KZr2Ni2Bi3 (P-3m1) was studied in r2SCAN meta-GGA, where its modulus of elasticity in shear equals 15 GPa and its Young's modulus of elasticity equals 41 GPa.
Within r2SCAN+rVV10, Ba3Nb4O12 (Im-3m) is found to have a modulus of elasticity in shear of 117 GPa and a Young's modulus of elasticity of 292 GPa.
Bi$_{2}$O$_{8}$SiTe (P$\bar{1}$, no. 2) was studied in r2SCAN+rVV10, where its B$_{0}$ equals 142 GPa.
NiO$_{2}$ (nickel(IV) oxide) (C2/m, no. 12) was studied in r2SCAN meta-GGA, where its heat of formation equals -0.83 eV/atom.
PbSc$_{2}$Se$_{4}$ (P2/m, no. 10) was studied in HSE06 hybrid DFT, where its calculated band gap equals 1.85 eV.
BaTcO3 (Pm-3m) was studied in r2SCAN meta-GGA, where its calculated minimum direct band gap equals 1.46 eV.
TiW2Be2C4 (R-3m) (no spin) was studied in HSE06 hybrid DFT, where its density equals 10.03 g/cm³.
Te (R-3m) was studied in r2SCAN+rVV10, where its calculated band gap equals 0.00 eV. Experiment gives Te (P3121) a band gap of 0.33 eV (0 K).
PbGeF6 (R-3) was studied in r2SCAN meta-GGA, where its V/N equals 12.6 Å^3/atom.
MoNa$_{2}$O$_{6}$Ti (R3, no. 146) was studied in r2SCAN meta-GGA, where its density equals 4.21 g/cm³, its formation energy ΔE$_{cp}$ relative to the most competing phases equals 53 meV per atom and its cohesion energy equals 5.46 eV/atom.
CuNi$_{5}$S$_{4}$ (C2, no. 5) was studied in DFT (PBEsol), where its heat of formation equals -0.40 eV/atom.
Nb$_{2}$Ti (P$\bar{3}$m1, no. 164) was studied in r2SCAN+rVV10, where its density equals 7.37 g/cm³, its formation energy ΔE$_{cp}$ relative to the most competing phases equals 23 meV per atom, its cohesion energy equals 6.13 eV/atom and its N(E$_{F}$) equals 1.29 per eV per atom.
Within DFT (PBEsol), MoZn3 (Pm-3m) is found to have a modulus of elasticity in shear of 88 GPa and a Young's modulus of elasticity of 222 GPa.
Within isotropic Eliashberg theory in r2SCAN, GeTa$_{2}$V$_{3}$ (R$\bar{3}$m, no. 166) is found to have an isotropic Migdal–Eliashberg critical temperature of 4.8 K.
O$_{3}$PdSr (Pnma, no. 62) was studied in r2SCAN+rVV10, where its calculated band gap equals 0.41 eV.
Within r2SCAN meta-GGA, Nd$_{2}$O$_{5}$PdPt (Pm, no. 6) (temperature: 300) is found to have a lattice thermal conductivity κ$_{L}$ in the c direction at 300 K from the phonon BTE with the r2SCAN functional of 6.44 W m-1 K-1.